DFT results

Crystal	Space group	Case	Method	Result
GeSi7	No. 8	+1.6% (010) biaxial strain, out-of-plane dimension fixed	DFT (r2SCAN)	⟨dNN⟩ 2.381 angstrom; minimum first-shell coordination distance d_min of Ge 2.406 angstrom; largest Ge–ligand distance in the first coordination shell 2.433 angstrom
Sn4Se3Te	-	freestanding sheet, constrained to the Ge4Se3Te lattice	DFT (PBEsol)	⟨dNN⟩ 2.780 angstrom; out-of-plane distance between the outermost atoms 3.660 angstrom; avg. 1NN shell distance (Sn site) 2.862 angstrom
Hg2STe	Pmc21	on the lattice of Cd2STe	DFT (PBEsol)	⟨dNN⟩ 2.604 angstrom; mean distance between the mercury site and the 4 closest atoms 2.672 angstrom
KFeO3	Pm-3m	on the lattice of KOsO3	DFT (r2SCAN)	⟨dNN⟩ 2.102 angstrom; mean distance between the iron site and the 6 closest atoms 1.941 angstrom
Ta3TiC2Pb2	No. 156	constrained to the Ta3TiC2Ge2 lattice	DFT (r2SCAN)	⟨dNN⟩ 2.282 angstrom; mean distance between the lead site and the 6 closest atoms 2.801 angstrom
Re2MoS6	-	sheet	DFT (r2SCAN)	⟨dNN⟩ 2.389 angstrom; out-of-plane distance between the outermost atoms 2.971 angstrom; cell length a 5.638 angstrom; mean distance between the rhenium site and the 6 closest atoms 2.385 angstrom
ZrVSi	No. 189	constrained to the ZrTiSi lattice	DFT (r2SCAN)	⟨dNN⟩ 2.678 angstrom; mean distance between the vanadium site and the 12 closest atoms 2.925 angstrom
PbCrF6	No. 139	constrained to the PbMoF6 lattice	DFT (r2SCAN)	⟨dNN⟩ 1.913 angstrom; mean distance between the chromium site and the 6 closest atoms 1.838 angstrom
Sr2Ti2SnO8	No. 12	constrained to the Ca2Ti2SnO8 lattice	hybrid DFT (HSE06)	⟨dNN⟩ 1.992 angstrom; mean distance between the strontium site and the 6 closest atoms 2.417 angstrom
NbRhCo4	No. 216	moments at tetrahedral angles	DFT (PBEsol)	⟨dNN⟩ 2.456 angstrom
AuCu2Al	P4/mmm	on the lattice of PdCu2Al	DFT (r2SCAN)	⟨dNN⟩ 2.583 angstrom; mean distance between the gold site and the 12 closest atoms 2.636 angstrom
InAl2GaAs2Bi2	No. 8	constrained to the InAl2GaAs2Sb2 lattice	DFT (r2SCAN)	⟨dNN⟩ 2.531 angstrom; mean distance between the bismuth site and the 4 closest atoms 2.702 angstrom